{"compound": "orthorhombic Co6FeMn", "space_group": "Amm2, No. 38", "method": "r²SCAN+rVV10", "net magnetic moment μ [μB per atom]": 2.22}
{"compound": "Sr4TiSn5O16", "space_group": "Cm", "system": "carriers: electrons", "method": "HSE06 with spin-orbit coupling where it matters, at 300 K", "n-type DOS effective mass m_d* at the HSE06 level [m₀]": 0.46}
{"compound": "(010)-oriented orthorhombic Au7Rb3 surface", "space_group": "Cmmm, No. 65", "method": "r2SCAN meta-GGA", "E_vac − E_F [eV]": 3.42}
{"compound": "CuCdAlTe3", "space_group": "Cm", "method": "an optimally tuned hybrid (PBE-based, with a spin-orbit correction)", "calculated E_g^dir − E_g (optimally tuned hybrid) [eV]": 0.00}
{"compound": "layered LiFeO2", "space_group": "R-3m", "method": "r²SCAN+U", "largest local moment [Bohr magnetons]": 4.00, "μ_0M_s [T]": 0.00, "energy by which FM order is favored over the best competing order [meV per magnetic atom]": -3, "lab value": "LiFeO2 (tetragonal, I41/amd): ordered moment 4.5 μB (for Fe, 77 K)"}
{"compound": "Mg2GeSiN4", "space_group": "Pc", "method": "a search for surface states (r²SCAN)", "remark": "may differ on a face or cut of like energy", "calculated combined extension of occupied and unoccupied surface states into the gap [eV]": 2.09, "calculated in-gap extent of occupied surface states above the bulk VBM [eV]": 0.88, "calculated extent of unoccupied surface states into the band gap [eV]": 1.20}
{"compound": "triclinic Gd3NCl6", "space_group": "P-1, No. 2", "method": "HSE06 hybrid DFT", "calculated min. direct gap [eV]": 4.98, "calculated band gap with SOC [eV]": 4.78}
{"compound": "Ti6CN", "space_group": "P-31c", "method": "r2SCAN meta-GGA", "E_f [eV/atom]": -0.78}
{"compound": "tetragonal SnSiO4", "space_group": "I-4, No. 82", "method": "HSE06 hybrid DFT", "calculated VBM–CBM gap [eV]": 5.24}
{"compound": "monoclinic CdCu2SiTeSe3", "space_group": "Cm, No. 8", "method": "r²SCAN+rVV10", "E_f [eV/atom]": -0.38}
{"compound": "tetragonal In7CoAs8S32", "space_group": "I-4, No. 82", "method": "r²SCAN+rVV10", "bulk modulus B [GPa]": 23}
{"compound": "(101)-oriented monoclinic lithium lead triiodide surface", "space_group": "P2_1/m, No. 11", "method": "r2SCAN meta-GGA", "surface energy [J m⁻²]": 0.10}
{"compound": "orthorhombic ZnMgSe2", "space_group": "Pmn2_1, No. 31", "method": "r²SCAN+rVV10", "cell volume per atom [A^3/atom]": 24.2}
{"compound": "(100)-oriented tetragonal AlIn2As3 surface", "space_group": "I-4m2, No. 119", "method": "r²SCAN+rVV10", "surface energy [J m⁻²]": 0.78}
{"compound": "monoclinic Nb15C8As", "space_group": "Cm, No. 8", "method": "r2SCAN meta-GGA", "E_f [eV/atom]": -0.47}
{"compound": "(130)-oriented orthorhombic Ga2Ni3Nb3 surface", "space_group": "Cmcm, No. 63", "system": "spin polarisation off", "method": "r2SCAN meta-GGA", "E_vac − E_F [eV]": 4.59}